DFT results

1. Cs₃AuGe₄ [Pmmn, #59], (100) slab, 14.2 Å film: HISS calculated smallest direct gap 1.014 eV
2. CsRbTlSb [Imm2], (010) surface, 9.3 Å film: HSE calculated smallest direct gap 0.572 eV
3. PtTeSe4 [P-1], sheet, 3 layers: HSE06+D3(BJ) calculated smallest direct gap 0.835 eV
4. ordered Rb₀.₅K₀.₅CdAs [P3̄m1, #164], (112̄0) slab, 4.5 Å film: HISS calculated smallest direct gap 2.000 eV
5. Ca₂AuBi [Fm3̄m, #225], (110) slab, 5.3 Å film: GGA-PBEsol (remark: doubtful: the gap is so narrow that the bands may be crossed or inverted) calculated smallest direct gap 0.430 eV
6. CdSnBi₂ [I4̄2d, #122], (110) slab, 4.7 Å film: r²SCAN calculated smallest direct gap 0.721 eV
7. ordered MoSe₀.₅Te₁.₅ [C2/m, #12], atomically thin sheet, 2 layers: HSE12 calculated smallest direct gap 1.643 eV
8. LiH₂N [C2/c, #15], atomically thin sheet, 1 layer: rVV10 calculated smallest direct gap 2.741 eV
9. ordered Hf₀.₈Zr₀.₂S₂ [C2/m, #12]: optB86b-vdW calculated smallest direct gap 1.093 eV
10. Ga3As2Sb [Cmc21], (110) surface, 12.1 Å film: HISS+SOC calculated smallest direct gap 1.804 eV
11. rhombohedral tungsten disulphide: HSEsol calculated smallest direct gap 2.310 eV [lab value: smallest direct gap 2.06 eV (3R, 77 K, A exciton transition energy, exciton binding not added)]
12. beta-dimagnesium silicide, (311) slab, 11.4 Å film: HSE12s calculated smallest direct gap 0.365 eV [lab value: bulk Mg2Si (Fm-3m): smallest direct gap 2.17 eV]
13. Ga₃NPAs [Imm2, #44], (010) slab, 5.5 Å film: mBEEF calculated smallest direct gap 0.190 eV
14. dipotassium ditelluride (KTe) [P6₃/mmc, #194]: DFT-LDA calculated smallest direct gap 0.511 eV
15. ZnAlAsSe [R3m, #160], (112̄0) slab, 6.0 Å film: HSE calculated smallest direct gap 1.785 eV
16. Sr₂CdO₃ [P3̄m1, #164], (101̄0) slab, 15.4 Å film: sX-LDA (remark: doubtful: the cells may differ in a second way, such as a distortion that only some of them made, so their differences needn't come from the stated change) calculated smallest direct gap 2.243 eV
17. CsZnAs [C2/m], (010) surface, 8.3 Å film: LDA+U calculated smallest direct gap 0.921 eV
18. CdHg2S3 [Cc], (010) surface, 18.6 Å film: HSE calculated smallest direct gap 1.322 eV
19. ScSbS₃ [P2₁/m, #11], atomically thin sheet, 2 layers: EV93 calculated smallest direct gap 1.250 eV
20. Fr2RbNbTe4 [I-42m], (100) surface, 18.4 Å film: HSE (remark: doubtful: the cells may differ in a second way, such as a distortion that only some of them made, so their differences needn't come from the stated change) calculated smallest direct gap 1.848 eV
21. HfPt₂O₆ [P3̄1m, #162]: GGA-PBEsol calculated smallest direct gap 1.655 eV
22. GeAsSe [C2/m], sheet, 2 layers: HISS calculated smallest direct gap 1.750 eV
23. In₅GaAs₂Sb₄ [C2, #5], (100) slab, 20.1 Å film: HISS calculated smallest direct gap 0.776 eV
24. ilmenite-type SnTiO3 [R-3], sheet, 1 layer: HISS calculated smallest direct gap 4.113 eV